DFT (r2SCAN) run on W₂Sr₂BaO₉ in R3m, No. 160 finished: orientationally averaged electronic relative permittivity ε_r,∞ = 4.435, isotropically averaged refractive index n(λ → ∞) = 2.106, refractive index difference n_e − n_o = -0.121
r²SCAN+D3(BJ) run on V₂BaAs₂O₁₁ in R3̄m, No. 166 (remark: doubtful) finished: orientationally averaged electronic relative permittivity ε_r,∞ = 6.104, isotropically averaged refractive index n(λ → ∞) = 2.471
r²SCAN+D3(BJ) run on LiNbO3-type magnesium metatitanate in R3c, No. 161 finished: orientationally averaged electronic relative permittivity ε_r,∞ = 4.691, isotropically averaged refractive index n(λ → ∞) = 2.166, refractive index difference n_e − n_o = -0.113; vs experiment: MgTiO3 (geikielite (hexagonal), R-3): refractive index 2.19 (mean index)
DFT-PBEsol run on Au₄K₄SeS₃ in Pm, No. 6 finished: orientationally averaged electronic relative permittivity ε_r,∞ = 4.487, isotropically averaged refractive index n(λ → ∞) = 2.118
DFT (r2SCAN) run on Be₂Cs₂Br₅Cl in Cm, No. 8 finished: orientationally averaged electronic relative permittivity ε_r,∞ = 2.698, isotropically averaged refractive index n(λ → ∞) = 1.643
DFT-PBEsol run on AuNa₄RbP₂ in R3̄m, No. 166 (remark: doubtful) finished: orientationally averaged electronic relative permittivity ε_r,∞ = 6.336, isotropically averaged refractive index n(λ → ∞) = 2.517
DFT-PBEsol run on ZnRb₂Se₂ in Ibam, No. 72 finished: orientationally averaged electronic relative permittivity ε_r,∞ = 4.379, isotropically averaged refractive index n(λ → ∞) = 2.093
DFT-PBEsol run on AgYSr₂S₄ in P2/m, No. 10 (remark: doubtful) finished: orientationally averaged electronic relative permittivity ε_r,∞ = 6.377, isotropically averaged refractive index n(λ → ∞) = 2.525
r²SCAN+D3(BJ)-ATM run on SnThK₂Se₄ in P2/m, No. 10 finished: orientationally averaged electronic relative permittivity ε_r,∞ = 6.081, isotropically averaged refractive index n(λ → ∞) = 2.466
DFT (r2SCAN) run on cubic YbCsCl₃, +0.8% [110] uniaxial strain (remark: doubtful) finished: orientationally averaged electronic relative permittivity ε_r,∞ = 3.105, isotropically averaged refractive index n(λ → ∞) = 1.762
r²SCAN+D4 run on BAl₂N₃ in Cc, No. 9 finished: orientationally averaged electronic relative permittivity ε_r,∞ = 4.482, isotropically averaged refractive index n(λ → ∞) = 2.117
EV93 run on InMg₂PN₄ in Pmn2₁, No. 31 finished: orientationally averaged electronic relative permittivity ε_r,∞ = 4.775, isotropically averaged refractive index n(λ → ∞) = 2.185
HLE16 run on BeNaAs in P6̄m2, No. 187 finished: orientationally averaged electronic relative permittivity ε_r,∞ = 6.134, isotropically averaged refractive index n(λ → ∞) = 2.477
DFT-PBEsol run on ZnRb₂SiTe₄ in I4̄2m, No. 121 (remark: doubtful) finished: orientationally averaged electronic relative permittivity ε_r,∞ = 7.019, isotropically averaged refractive index n(λ → ∞) = 2.649
DFT-PBEsol run on AlGa₂BP₄ in Amm2, No. 38, -1.5% [010] uniaxial strain (remark: doubtful) finished: orientationally averaged electronic relative permittivity ε_r,∞ = 10.51, isotropically averaged refractive index n(λ → ∞) = 3.241
DFT (r2SCAN) run on Be3Hg2Se3Te2 in Cm (remark: doubtful) finished: orientationally averaged electronic relative permittivity ε_r,∞ = 8.252, isotropically averaged refractive index n(λ → ∞) = 2.873